- GaAl2P2Sb (Cm), (010) surface, 4.0 Å film: PBEsol surface energy γ 0.6 J/m^2
- monoclinic MoGe2O6(001) surface (C2/c), 7.9 Å thick film: SevenNet-l3i5 (machine-learned potential) surface energy γ 0.9 J/m^2
- monoclinic Sc3BiS6(010) surface (P21/m), 3.8 Å thick film: HSE06 surface energy γ 0.3 J/m^2
- orthorhombic Y2PdCuAl4(010) surface (Amm2), 10.6 Å thick film: optPBE-vdW (remark: doubtful: it includes the strain energy of another functional's geometry) surface energy γ 1.5 J/m^2
- trigonal Cd2SnS2Se(11-20) surface (P3m1), 9.9 Å thick film: PBEsol surface energy γ 0.5 J/m^2
- hexagonal Ti6CuGa2(10-10) surface (P-62m), 12.6 Å thick film: HSE06 (remark: doubtful: it includes the strain energy of another functional's geometry) surface energy γ 2.2 J/m^2
- hexagonal CaZnPH(11-20) surface (P63mc), 7.9 Å thick film: HSE06 surface energy γ 0.7 J/m^2
- Ca4ZnO5 (I4), (100) surface, 11.0 Å film: MS1 (remark: doubtful: it includes the strain energy of another functional's geometry) surface energy γ 0.9 J/m^2
- Sr2Pt2InSn3 (Cm), (010) surface, 11.1 Å film: PBEsol surface energy γ 1.0 J/m^2
- TaPt (Pmma), (100) surface, 16.1 Å film: PBEsol surface energy γ 2.5 J/m^2
- AgAlS2 (Pna21), (100) surface, 9.9 Å film: optB88-vdW (remark: doubtful: it includes the strain energy of another functional's geometry) surface energy γ 0.6 J/m^2
- tetragonal Sc4Zr5(110) surface (I4/mmm), 20.2 Å thick film: r2SCAN surface energy γ 1.2 J/m^2
- monoclinic BiO2(001) surface (C2/c), 14.6 Å thick film: SevenNet-0 (machine-learned potential) surface energy γ 0.8 J/m^2
- CoCuSn2 (P-6m2), (11-20) surface, 8.0 Å film: r2SCAN (remark: doubtful) surface energy γ 1.0 J/m^2
- cubic TaMn(110) surface (Pm-3m), 10.7 Å thick film: MACE-MPA-0 (machine-learned potential) surface energy γ 2.5 J/m^2
- tetragonal Ti2Au(001) surface (I4/mmm), 5.6 Å thick film: vdW-DF-cx surface energy γ 3.0 J/m^2